First-principles data

O2 adsorbed on Rh(111) precovered with 2.0 CH2CHCH2 per nm², 1.01 nm² cell / rev-vdW-DF2 / shortest adsorbate-to-substrate O–Rh bond distance 1.97 angstrom / r(O–O) within the adsorbate 1.45 angstrom